Simulation summary

r2SCAN meta-GGA predicts that the 10 O atoms (those within 4 Å of the defect) at interstitial H (charge -1; as H on metal; nearest metals Zn at 1.6 Å, Zn at 1.7 Å, In at 2.3 Å, Ga at 3.3 Å and Zn at 3.5 Å) in underdense amorphous InGaZnO$_{4}$ of density 5.53 g/cm³ (remark: not checked against measurements; a learned potential made the glass; usually not the lowest form at this charge; without the cell's charged background, about 0.2 eV higher per unit of positive charge) has a mean initial-state O 1s binding-energy shift (relative to the same atoms without the defect) of -0.25 eV. r2SCAN meta-GGA predicts that the 12 non-hydroxyl O atoms (those within 4 Å of the defect) at interstitial H (charge +1; as a hydroxyl; nearest metals Zn at 2.6 Å, In at 2.7 Å, In at 2.7 Å, In at 2.9 Å and Zn at 2.9 Å) in a-InGaZnO (In:Ga:Zn = 5:1:6) (remark: not checked against measurements; a learned potential made the glass; without the cell's charged background, about 0.2 eV higher per unit of positive charge) has a mean initial-state O 1s binding-energy shift (relative to the same atoms without the defect) of 0.03 eV. r2SCAN meta-GGA gives the 11 O atoms (those within 4 Å of the defect) at an O vacancy holding one H (charge +1; as H on metal; the missing O was bonded to 1 Ga and 2 Zn; nearest metals Ga at 1.9 Å, Zn at 2.0 Å, Zn at 2.8 Å, Zn at 3.0 Å and Zn at 3.3 Å) in a-InGaZnO (In:Ga:Zn = 2:1:1) (remark: not checked against measurements; a learned potential made the glass; without the cell's charged background, about 0.2 eV higher per unit of positive charge) a mean initial-state O 1s binding-energy shift (relative to the same atoms without the defect) of 0.10 eV. PBEsol on HSE06 geometries predicts that the model's 9 O atoms bonded to two In and one Ga in the amorphous InGaZnO4 in a stack of amorphous InGaZnO$_{4}$ capped with amorphous HfO$_{2}$ (remark: atoms' shifts narrowly missed their lab check; one small model of the interface) has a mean initial-state O 1s binding-energy shift (relative to the mean line inside the amorphous InGaZnO4) of -0.07 eV, a lowest initial-state O 1s binding-energy shift (relative to the mean line inside the amorphous InGaZnO4) of -0.39 eV and a highest initial-state O 1s binding-energy shift (relative to the mean line inside the amorphous InGaZnO4) of 0.14 eV. r2SCAN meta-GGA predicts that the 12 O atoms (those within 4 Å of the defect) at an O vacancy (charge +2; the missing O was bonded to 3 In and 1 Ga; nearest metals In at 2.4 Å, In at 2.4 Å, In at 2.7 Å, Ga at 3.0 Å and Ga at 3.5 Å) in indium gallium oxide (amorphous, 3 In per 1 Ga) (remark: not checked against measurements; a learned potential made the glass; includes a lasting rearrangement of the glass; without the cell's charged background, about 0.2 eV higher per unit of positive charge) has a mean initial-state O 1s binding-energy shift (relative to the same atoms without the defect) of -0.11 eV. r2SCAN meta-GGA predicts that the 12 O atoms (those within 4 Å of the defect) at an O vacancy (charge 0; the missing O was bonded to 3 Ga; nearest metals Ga at 1.6 Å, Ga at 1.6 Å, Ga at 3.0 Å, Ga at 3.1 Å and Ga at 3.8 Å) in amorphous-phase Ga$_{2}$O$_{3}$ (remark: not checked against measurements; a learned potential made the glass) has a mean initial-state O 1s binding-energy shift (relative to the same atoms without the defect) of -0.07 eV. r2SCAN meta-GGA predicts that the 13 O atoms (those within 4 Å of the defect) at an O vacancy holding one H (charge +1; as H on metal; the missing O was bonded to 1 In, 1 Ga and 1 Zn; nearest metals Zn at 1.8 Å, In at 2.2 Å, Ga at 2.7 Å, Zn at 3.3 Å and Zn at 3.7 Å) in a-InGaZnO (In:Ga:Zn = 1:3:2) (remark: not checked against measurements; a learned potential made the glass; without the cell's charged background, about 0.2 eV higher per unit of positive charge) has a mean initial-state O 1s binding-energy shift (relative to the same atoms without the defect) of 0.07 eV. r2SCAN meta-GGA predicts that the 10 O atoms (those within 4 Å of the defect) at an O vacancy (charge 0; the missing O was bonded to 2 In and 1 Ga; nearest metals Ga at 1.5 Å, In at 1.8 Å, In at 2.5 Å, Ga at 3.4 Å and Zn at 3.5 Å) in a-InGaZnO (In:Ga:Zn = 3:1:2) (remark: not checked against measurements; a learned potential made the glass) has a mean initial-state O 1s binding-energy shift (relative to the same atoms without the defect) of -0.09 eV. r2SCAN meta-GGA gives the 12 O atoms (those within 4 Å of the defect) at an O vacancy (charge +2; the missing O was bonded to 2 In and 2 Zn; nearest metals Zn at 1.8 Å, Zn at 2.4 Å, In at 2.6 Å, Zn at 2.6 Å and In at 2.7 Å) in amorphous In-Zn oxide (In:Zn = 1:3) (remark: not checked against measurements; a learned potential made the glass; without the cell's charged background, about 0.2 eV higher per unit of positive charge) a mean initial-state O 1s binding-energy shift (relative to the same atoms without the defect) of 0.12 eV. r2SCAN meta-GGA gives the 12 O atoms (those within 4 Å of the defect) at an O vacancy (charge +2; the missing O was bonded to 1 In and 2 Ga; nearest metals Ga at 2.2 Å, In at 2.3 Å, Ga at 2.4 Å, Ga at 3.4 Å and Zn at 3.5 Å) in a-InGaZnO (In:Ga:Zn = 2:3:1) (remark: not checked against measurements; a learned potential made the glass; without the cell's charged background, about 0.2 eV higher per unit of positive charge) a mean initial-state O 1s binding-energy shift (relative to the same atoms without the defect) of 0.35 eV. r2SCAN meta-GGA predicts that the 13 non-hydroxyl O atoms (those within 4 Å of the defect) at interstitial H (charge +1; as a hydroxyl; nearest metals Zn at 2.3 Å, Ga at 2.5 Å, Zn at 2.5 Å, In at 2.6 Å and Zn at 2.9 Å) in a-InGaZnO (In:Ga:Zn = 1:1:4) (remark: not checked against measurements; a learned potential made the glass; includes a lasting rearrangement of the glass; without the cell's charged background, about 0.2 eV higher per unit of positive charge) has a mean initial-state O 1s binding-energy shift (relative to the same atoms without the defect) of 0.16 eV. r2SCAN meta-GGA gives the 10 O atoms (those within 4 Å of the defect) at an O vacancy (charge +2; the missing O was bonded to 4 Zn; nearest metals Zn at 1.9 Å, Zn at 2.4 Å, Zn at 2.7 Å, Zn at 2.8 Å and Ga at 3.1 Å) in gallium zinc oxide (amorphous, 1 Ga per 5 Zn) (remark: not checked against measurements; a learned potential made the glass; includes a lasting rearrangement of the glass; without the cell's charged background, about 0.2 eV higher per unit of positive charge) a mean initial-state O 1s binding-energy shift (relative to the same atoms without the defect) of 0.23 eV. PBEsol on HSE06 geometries predicts that the model's 4 O atoms bonded to one Si and one Y in the amorphous SiO2 in a stack of amorphous SiO$_{2}$ capped with amorphous Y$_{2}$O$_{3}$ (remark: atoms' shifts narrowly missed their lab check; one small model of the interface; includes this model's interface dipole) has a mean initial-state O 1s binding-energy shift (relative to the mean line inside the amorphous Y2O3) of -0.14 eV, a lowest initial-state O 1s binding-energy shift (relative to the mean line inside the amorphous Y2O3) of -0.28 eV and a highest initial-state O 1s binding-energy shift (relative to the mean line inside the amorphous Y2O3) of 0.06 eV. r2SCAN meta-GGA gives the 11 O atoms (those within 4 Å of the defect) at interstitial H (charge -1; as H on metal; nearest metals Zn at 1.5 Å, Zn at 1.9 Å, Zn at 2.3 Å, In at 2.7 Å and Zn at 3.3 Å) in a-InGaZnO (In:Ga:Zn = 2:1:2) (remark: not checked against measurements; a learned potential made the glass; usually not the lowest form at this charge; includes a lasting rearrangement of the glass; without the cell's charged background, about 0.2 eV higher per unit of positive charge) a mean initial-state O 1s binding-energy shift (relative to the same atoms without the defect) of -0.17 eV. PBEsol on r2SCAN geometries gives the model's 39 O atoms bonded to four Zr in the monoclinic ZrO2(010) in a stack of m-ZrO$_{2}$(010) with TiN(001) top and bottom electrodes (remark: atoms' shifts narrowly missed their lab check; one small model of the interface; the stack has a lower, rebuilt form; the stack's own moments are left out; the shift's zero is unsure by a few tenths of an eV) a mean initial-state O 1s binding-energy shift (relative to the mean line 3 to 5.5 Å from the metal in the monoclinic ZrO2(010)) of 0.35 eV, a lowest initial-state O 1s binding-energy shift (relative to the mean line 3 to 5.5 Å from the metal in the monoclinic ZrO2(010)) of -0.13 eV and a highest initial-state O 1s binding-energy shift (relative to the mean line 3 to 5.5 Å from the metal in the monoclinic ZrO2(010)) of 0.74 eV. PBEsol on HSE06 geometries predicts that the model's 3 O atoms bonded to two Sn in the rutile SnO2 in a stack of amorphous SiO2 on rutile SnO2(101) (remark: atoms' shifts narrowly missed their lab check; one small model of the interface) has a mean initial-state O 1s binding-energy shift (relative to the mean line inside the rutile SnO2) of -1.24 eV, a lowest initial-state O 1s binding-energy shift (relative to the mean line inside the rutile SnO2) of -1.53 eV and a highest initial-state O 1s binding-energy shift (relative to the mean line inside the rutile SnO2) of -0.94 eV.